DFT results

orthorhombic TiHfSi4 (space group No. 38); PET-MAD-S 1.6 (machine-learned potential); bulk elastic modulus 130 GPa
B3 aluminum monophosphide; PET-OMat-S (machine-learned potential); bulk elastic modulus 82 GPa; vs lab value: bulk modulus = 95 GPa
cubic cesium metaniobate; PBEsol; bulk elastic modulus 181 GPa
In2Ga2As3Sb (space group Pm); PET-MAD-S 1.6 (machine-learned potential); bulk elastic modulus 54 GPa
IrNiGeSi (space group Pmm2); PBEsol; bulk elastic modulus 202 GPa
monoclinic Fe2GeSi (space group No. 4); MACE-MPA-0 (machine-learned potential); bulk elastic modulus 155 GPa
gallium(III) antimonide; PBE; bulk elastic modulus 46 GPa; vs lab value: bulk modulus = 56.5 GPa
hexagonal PbFeHf (space group No. 189); SevenNet-0 (machine-learned potential); bulk elastic modulus 103 GPa
trigonal Zn3SSeTe (space group No. 156); PET-OMat-S (machine-learned potential); bulk elastic modulus 53 GPa
trigonal GaInSe2 (space group No. 164); PET-OMat-S+D3(BJ) (machine-learned potential); bulk elastic modulus 30 GPa
orthorhombic Mo2WTa3 (space group No. 38); EAM (force field); bulk elastic modulus 235 GPa
monoclinic Nb3TaN4 (space group No. 5); PBEsol; bulk elastic modulus 345 GPa
trigonal Fe8W2MoTi (space group No. 156); EAM (force field); bulk elastic modulus 218 GPa
monoclinic B2PN (space group No. 8); SevenNet-0+D3(BJ) (machine-learned potential); bulk elastic modulus 150 GPa
monoclinic Al6As3Sb2P (space group No. 8); PBEsol; bulk elastic modulus 67 GPa
diamond (carbon); LDA; bulk elastic modulus 469 GPa; vs lab value: bulk modulus = 420 GPa (diamond, single crystal)
rhombohedral AlBiScLaO6 (space group No. 146); PBE; bulk elastic modulus 125 GPa
hexagonal NbTaSe2Te2 (space group No. 187); PBE+D3(BJ); bulk elastic modulus 44 GPa
tetragonal CuCo (space group No. 123); MEAM (force field); bulk elastic modulus 174 GPa
Zr2As3PS12 (space group Pm); PBE; bulk elastic modulus 15 GPa
monoclinic Mg4Pb2I11Br (space group No. 6); PET-OMat-S+D3(BJ) (machine-learned potential); bulk elastic modulus 16 GPa
trigonal AlScP2 (space group No. 156); PBEsol; bulk elastic modulus 73 GPa
monoclinic Ga6In6P9Sb2As (space group No. 6); PET-OMat-S (machine-learned potential); bulk elastic modulus 58 GPa
orthorhombic TiNb2HfO8 (space group No. 35); SevenNet-l3i5 (machine-learned potential); bulk elastic modulus 203 GPa